DFT results

With DFT-PBEsol, we obtain for AlGa2Ti (space group I4/mmm) a lowest optical phonon at the zone centre (negative if imaginary) of 147.5 cm⁻¹, a resistivity from phonons at 300 K (in the basal plane) of 11.73 μΩ cm, a resistivity from phonons at 300 K (along c) of 11.73 μΩ cm, an electron-phonon coupling constant λ of 0.192 and an electrons' mean free path at 300 K of 13.04 nm.
Calculations on ruthenium diselenide (RuSe2) (space group C2/m) (+1.2% shear strain between [001] and [010]) with HSE06+D3(BJ) (remark: doubtful: the gap is so narrow that the bands may be crossed or inverted) yield a calculated band gap of 0.08 eV. Experimentally, unstrained RuSe2 (Pa-3) has a band gap of 0.9 eV.
Calculations on MgBa3O4 (space group Pmmm) with DFT-HSE06 yield a calculated band gap of 3.03 eV.
With r²SCAN+D3(BJ), we obtain for CuNa4CsO2Se (space group P4/mmm) a mean electron effective mass of 0.71 electron masses.